Q: What does r²SCAN give for SrZr₄(PO₄)₆ (R3̄) (at 300 K)?
A: The frequency below which heat is carried in 100 nm grains (50%) is 84 cm-1 and the frequency below which heat is carried in 100 nm grains (90%) is 285 cm-1.

Task: estimate the r2SCAN+rVV10 result for LiHgPaCl6 (P-31c).
Answer: highest NQR line (Li) 0.0037 MHz, field gradient Vzz (Hg) -2.04 ×10²¹ V/m² and field gradient's asymmetry (Hg) 0.00

Q: What does r²SCAN give for the 197Au Mössbauer spectrum of Ca2AuZn6 (P-3m1)?
A: The quadrupole splitting (Au) is 0.02 mm/s.

Q: What does r²SCAN give for RbCoOsP₂ (I4̄m2)?
A: The field gradient Vzz (Co) is -0.68 ×10²¹ V/m².

Task: estimate the r2SCAN+rVV10 result for Sr₄PaN₄ (C2/m).
Answer: nearest neighbours (Pa–N) 2.31 Å and nearest neighbours (Sr–N) 2.51 Å

Q: What does r2SCAN+U give for Na₃Ni₂OsO₆ (C2/m)?
A: The field gradient's asymmetry (Ni) is 0.08, the field gradient Vzz (Os) is 7.28 ×10²¹ V/m² and the field gradient's asymmetry (Os) is 0.21.

Q: What does r2SCAN+SOC give for valence-band holes in BaBi₂O₆ (Fddd)?
A: The highest power factor over relaxation time (900 K) is 19 ×10¹⁰ W/(m K² s).

Q: What does r²SCAN give for SrRh₂O₄ (I4₁)?
A: The states at the Fermi level per eV per atom of its element (Sr 4d) is 0.040, the states at the Fermi level per eV per atom of its element (Rh 4d) is 0.69 and the states at the Fermi level per eV per atom of its element (O 2p) is 0.19.

Task: estimate the r²SCAN result for Rh₃PdPt₄ (I4/mmm).
Answer: field gradient Vzz (Pt) -0.69 ×10²¹ V/m² and field gradient's asymmetry (Pt) 0.69

Q: What does r2SCAN+SOC give for LiMnTiO4 (C2/c)?
A: The orbital moments (spins along [0.49 0 1], Mn) is -0.019 μB and the orbital moments (spins along b, Mn) is -0.004 μB.

Task: estimate the r2SCAN+SOC result for KBaRhO3 (C2/m).
Answer: magnetic anisotropy constant 1.67 MJ/m³ and magnetic anisotropy energy 1.1 meV per magnetic atom

Q: What does r2SCAN+SOC give for CaRhIn4 (Pmma) (remark: The undoped crystal's own electrons and holes change the coefficient by 10 μV/K or more up to 10²⁰ per cm³ at 300 K, up to 10²¹ at 600 K and up to 10²¹ at 900 K, and the second set's often at heavier doping and lower temperature too. Those values hang on the overlap, and on giving electrons and holes the same relaxation time. HSE06 gives these bands no gap)?
A: The undoped Seebeck coefficient (300 K) is 1 μV/K, the undoped Seebeck coefficient (600 K) is 3 μV/K and the undoped Seebeck coefficient (900 K) is 6 μV/K.

Task: estimate the r2SCAN+SOC result for NbV₂As₃ (Pmc2₁).
Answer: orbital moments (spins along b, Nb) 0.002 μB

Task: estimate the HSE06+SOC result for valence-band holes in BaBiNbO₆ (P3̄1c) (remark: The holes are so heavy that they may hop rather than move in bands, which the calculation assumes).
Answer: highest power factor over relaxation time (300 K) 10 ×10¹⁰ W/(m K² s), highest power factor over relaxation time (600 K) 15 ×10¹⁰ W/(m K² s) and highest power factor over relaxation time (900 K) 16 ×10¹⁰ W/(m K² s)

Q: What does r2SCAN with HSE06 band edges give for La on Ba's site in Ba2Bi2O5 (P21/c) (in the growth that favours it most)?
A: The formation energy with Fermi level at valence band top (charge +1) is -1.22 eV.

Q: What does r2SCAN+SOC give for Sc₄Mg₃Co (P4/mmm)?
A: The magnetic anisotropy constant is -0.027 MJ/m³ and the magnetic anisotropy energy is -0.029 meV per magnetic atom.